DFT results

cubic perovskite O₃SrTi by DFT (r2SCAN) → ρ 5.11 g/cm³, decomposition energy (negative if stable) -46 meV atom⁻¹, cohesive energy of the solid 6.45 eV per atom; vs experiment: density = 5.117 g/cm³ (single crystal)
NiSi₂Sm₃ (#62) by DFT (r2SCAN) (remark: 4f levels left out) → computed electronic band gap 0.0 eV
Ca2AsI (R-3m), temperature: 600, bands: hse06, doping: 19 by r2SCAN's bands fitted to HSE06's (with spin-orbit coupling) → band gap E_g used in the calculation (HSE06 including spin–orbit interaction, overlap counted as negative) 2.15 eV
B₂Ba₂MgO₆ (#166) by hybrid DFT (HSE06) → computed electronic band gap 6.5 eV
BaPd₂Zn₂ (#139) by DFT (r2SCAN) → net spin moment 0.0 μ_B/atom
Mo₄Nb (#166) by G0W0 from r2SCAN → G0W0 quasiparticle lifetime of electrons 2 eV above the Fermi level 17.3 fs, λ_IMFP of electrons at an energy of 2 eV (G0W0) 7.6 nm, λ_IMFP of electrons at an energy of 5 eV (G0W0) 1.4 nm, G0W0 hole lifetime at 2 eV 10.8 fs, inelastic mean free path (IMFP) of 2 eV holes from G₀W₀ 4.8 nm
CaBeGe (P-6m2) by DFT (r2SCAN) → volume 19 Å³ per atom
AsCuNa₂ (#63) by r2SCAN+rVV10 → r2SCAN Boltzmann-transport lattice thermal conductivity κ_l along the best-conducting direction at room temperature 3.05 W/mK